Computed values

crystal, case, method, remark, result
clean (110) facet of W, "reaction Mo(cht)(CO)3 → Mo(cht)(CO)2* + CO* (Mo(cht)(CO)3 = tricarbonyl(cycloheptatriene)molybdenum) at a full inhibitor layer of butylphosphonic acid (bound by BuPO3H2 → PC4H10O3* + ½ H2; 5.4 per nm²), less one molecule per cell,, 1.48 nm² cell", optB88-vdW//r2SCAN+rVV10, not checked against measurements; a spectator ligand has slipped on or left its metal; the reference layer relaxed to a lower form, reaction energy (from the separated reactants to the adsorbed products) -0.13 eV
amorphous HfO2 surface bearing 6.7 OH groups per nm², "reaction Hf(NMe2)4 → HfC8H24N4(H)* (in which the surface's O-H bond parts, with what it took from the surface in brackets; Hf(NMe2)4 = tetrakis(dimethylamido)hafnium) at a full inhibitor layer of 1,2-ethanedithiol (bound by ethanedithiol + OH* → C2H5S2* + H2O; 3.3 per nm²), 1.19 nm² cell", optB88-vdW//r2SCAN+rVV10, not checked against measurements; one patch of a glass that a learned potential made; other bonds change too, reaction energy (from the separated reactants to the adsorbed products) -1.50 eV
"bare cubic TaN(100), distorted", "reaction C2H3O2* → C2H3O* + O* at a full inhibitor layer of acetic acid (bound by AcOH → C2H3O2* + ½ H2; 5.2 per nm²), 1.54 nm² cell", RPBE//r2SCAN+rVV10, r2SCAN+rVV10 missed its lab check on layers' densities and losses; the ideal slab's distortion is peculiar to this cell; the products may lie far above their lowest places, reaction energy (to the adsorbed products) 1.83 eV
clean (111) facet of Cu, "reaction RuO4 → RuO4* (between the inhibitors) at a full inhibitor layer of octylphosphonic acid (bound by OctPO3H2 → PC8H18O3* + ½ H2; 5.4 per nm²), less one molecule per cell,, 1.48 nm² cell", rev-vdW-DF2//r2SCAN+rVV10, "not checked against measurements; the inhibitors move aside, over an unknown barrier; the reference layer relaxed to a lower form", reaction energy (from the separated reactants to the adsorbed products) -1.59 eV
"amorphous SiO2 surface with 4.1 OH per nm², after Ru(cymene)(chd) adsorption via H transfer from O-H* to chd, giving O-Ru(cymene)(chd·H)*", "reaction Ru(cymene)(chd·H)* + H2 → RuH(cymene)* + chd·H2, 1.45 nm² cell", HSE06-D3(BJ)//r2SCAN+rVV10, not checked against measurements; a structure isn't fully relaxed; one patch of a glass that a learned potential made; the precursor's own reaction is doubtful; the slab has a lower form, reaction energy (from the separated reactants to the adsorbed products) 0.83 eV; reaction energy (from the separated reactants to the separated products) 0.82 eV; desorption energy of the gaseous product -0.01 eV
"OH-terminated disordered RuO2 layer on Ru(0001) at 3.8 OH/nm², modelling native ruthenium oxide", "reaction C4H9S* → C4H9* + S* at a full inhibitor layer of butanethiol (bound by BuSH + OH* → C4H9S* + H2O; 3.8 per nm²), 1.57 nm² cell", rev-vdW-DF2//r2SCAN+rVV10, r2SCAN+rVV10 missed its lab check on layers' densities and losses; a structure isn't fully relaxed; its electronic state is in doubt; one patch of a glass that a learned potential made; the products may lie far above their lowest places, reaction energy (to the adsorbed products) 1.32 eV
"amorphous MoO3 surface bearing 4.1 OH groups per square nanometer, a model of the native oxide on Mo metal", "reaction O-[C4H12NSi]* + Hf(NMe2)4 → O-Hf(NMe2)3* + [C4H12NSi]NMe2 (Hf(NMe2)4 = tetrakis(dimethylamido)hafnium) at a full inhibitor layer of bis(dimethylamino)dimethylsilane (bound by SiMe2(NMe2)2 + H* → SiC4H12N* + C2H7N; 2.0 per nm²), less one molecule per cell,, 1.46 nm² cell", optB88-vdW//r2SCAN+rVV10, "not checked against measurements; may be too low, as electrons probably enter the slab's coarsely sampled conduction band; one patch of a glass that a learned potential made", reaction energy (from the separated reactants to the adsorbed products) -1.35 eV
clean (111) facet of Ir, "reaction C4H9S* → C4H8 + SH* at a full inhibitor layer of butanethiol (bound by BuSH → C4H9S* + ½ H2; 5.7 per nm²), 1.59 nm² cell", rev-vdW-DF2//r2SCAN+rVV10, r2SCAN+rVV10 missed its lab check on layers' densities and losses, reaction energy (to the adsorbed products) 0.84 eV; reaction energy (to the separated products) 1.28 eV; desorption energy of the gaseous product 0.44 eV